With DFT (PBEsol), we obtain for InAl2Sb3 in I-4m2 a volume of 31 Å³/atom.

Calculations on CsRbYTlCl6 in F-43m with rev-vdW-DF2 yield a hole mass (harmonic mean over directions) of 0.608 m_e.